{"formula": "rhombohedral BaTiO3", "sg": "R3m", "case": "Ag on Ti's site", "xc": "DFT-r2SCAN", "closest silver–oxygen distance, charge state -2 [Å]": 2.15, "Ag displacement from the ideal lattice site, charge state -2 [Å]": 0.10, "closest silver–oxygen distance, charge state -3 [Å]": 2.24, "Ag displacement from the ideal lattice site, charge state -3 [Å]": 0.04}